Simulation summary

MnNi5Zn6 [No. 71] | HSE06 | calculated bandgap energy: 0.00 eV